Crystal  System  Method  Remark  Nuclear quadrupole coupling constant C_Q of ¹⁷O [MHz]  Asymmetry ηQ of the quadrupole coupling tensor
amorphous InGaZnO4 (cooled at 270 K/ps)  O atom (bonded to 1 In, 1 Ga and 2 Zn; 3.10 Å from the defect) at interstitial H (charge +1; as a hydroxyl; nearest metals Zn at 2.3 Å, In at 2.5 Å, Zn at 2.8 Å, In at 2.9 Å and Zn at 3.1 Å)  DFT (r2SCAN)  such values missed their lab check; a learned potential made the glass  3.25  0.83